ωB97M-V with measured sublimation enthalpies and rev-vdW-DF2's formation energy of the solid run on reaction Co(iPr-amd)2(g) + Si2H6(g) → CoSi2(s) + 4 CH3CCH(g) + 2 CH3CN(g) + 9 H2(g) + N2(g), iPr-amd: N,N'-diisopropylacetamidinate (remark: this method missed its lab check) finished: reaction enthalpy at 298 K = 9.18 eV
HSE06 on r2SCAN+rVV10 geometries run on polar orthorhombic (Pca21) ZrO2 with La on 6.25% of the cation sites and F on 3.12% of the anion sites, stress-free, one quasi-random Zr30La2O62F2 cell, lowest unconstrained path found for polarization reversal in 32 formula units (remark: not checked against measurements; its saddle is one of uniform reversal) finished: switching barrier = 34.5 meV per formula unit
ωB97X-D3(BJ) run on gaseous Nb(SiF2CH3)(CH3)2Cl2 finished: dipole moment = 1.94 D
r2SCAN on HSE06 geometries run on 4H-silicon carbide, Cl substituting for C paired with As substituting for Si, 4H polytype, charge +1, spin 1/2, on the hexagonal site of C and the hexagonal site of Si, about Cs symmetry, nucleus: Cl with 3 Si at 2.20 to 2.45 Å, part of the defect, 2.45 Å from the atom with the most spin (remark: the isotropic part lacks core polarization; in a test radical the isotropic part was over 25% off the all-electron value) finished: isotropic ³⁵Cl hyperfine coupling a = 68.4 MHz, axial ³⁵Cl hyperfine coupling b (A∥ = a + 2b) = 2.04 MHz
B3LYP-D4/C-PCM with no outer waters run on [Ni(C6H18N4)(H2O)2]²⁺ complex in water, octahedral, triplet, ligand bound by 4 amine N; ligand, in any protonation state: triethylenetetramine finished: O-H bond length of the most positive H = 0.971 Å, zero-point energy = 831.7 kJ/mol, coordination number of Ni = 6
rev-vdW-DF2 run on fluorine-assisted abstraction NH3* + F* → NH2* + HF* on Ru(0001) precovered with 11.8 F per nm², surface cell area 1.02 nm² (remark: this method missed its lab check on clean surfaces' barriers; it binds differently on the clean surface) finished: energy of the transition state less that on the clean surface, both relative to the gas = 0.73 eV
LDA run on Si-doped layered hexagonal Al0.75Sc0.25N with charge-compensating cation vacancies (Si on 6.25%, vacancies on 2.08% of cation sites), layers held flat, εxx = εyy = +2% referred to the wurtzite phase's (0001) plane, one SQS realization, Al32Sc12Si3N48 (remark: not checked against measurements) finished: lattice constant a = 3.258 Å, lattice constant c = 4.328 Å
HSE06 + one-dimensional multiphonon theory run on zincblende gallium arsenide (space group F-43m), H interstitial paired with a vacant As site, overall spin moment 1 μB when the defect charge is +1, 0 μB when it is 0 (remark: one charge is never the lowest (negative U); one vibration describes it poorly; from an extrapolated curve; such values missed their lab check badly, and real capture can be far faster) finished: direct multiphonon capture cross-section at 300 K (hole capture at charge 0) = 5.9e-16 cm², direct multiphonon capture cross-section at 150 K (hole capture at charge 0) = 3.1e-17 cm², direct multiphonon capture cross-section at 450 K (hole capture at charge 0) = 1.4e-15 cm², direct multiphonon capture coefficient at 300 K (hole capture at charge 0) = 9.1e-09 cm³/s, activation energy of the capture cross-section near 300 K (hole capture at charge 0) = 0.07 eV